First-principles data

Hf3Zr3PdSb2 in No. 189, (0001) in-plane biaxial strain of +3%
functional: PET-OMAD-S (machine-learned potential)
strain energy per atom: 19.77 meV per atom
⟨σ_∥⟩ (tension positive): 5.314 GPa

Sn4Ge2Se3Te3 in No. 10, (001) in-plane biaxial strain of +0.5%
functional: DFT-LDA
strain energy per atom: 0.364 meV per atom
⟨σ_∥⟩ (tension positive): 0.437 GPa

Ga8Se5S3 in No. 156, (0001) in-plane biaxial strain of +1%
functional: r2SCAN+D3(BJ)
strain energy per atom: 1.760 meV per atom

Ba2SrI6 in No. 189, uniaxial strain ε = +0.8% along [11-20]
functional: vdW-DF-cx
strain energy per atom: 0.243 meV per atom
stress along the uniaxial loading direction (positive for tension): 0.246 GPa

CdSiN2 in I-42d, +1.2% biaxial strain in the (001) plane
functional: PET-MAD-S 1.6 (machine-learned potential)
strain energy per atom: 2.406 meV per atom
⟨σ_∥⟩ (tension positive): 2.679 GPa

zinc blende beryllium telluride, uniaxial strain ε = -2.4% along [110]
functional: PET-MAD-S 1.6 (machine-learned potential)
strain energy per atom: 4.097 meV per atom
stress along the uniaxial loading direction (positive for tension): -2.488 GPa

Ba2SnTe3 in No. 15, (001) in-plane biaxial strain of +0.75%
functional: GGA-PBEsol
strain energy per atom: 0.742 meV per atom
⟨σ_∥⟩ (tension positive): 0.439 GPa

lithium oxide in No. 62, uniaxial strain ε = +1.5% along [001]
functional: GGA-PBEsol
strain energy per atom: 0.506 meV per atom
stress along the uniaxial loading direction (positive for tension): 1.980 GPa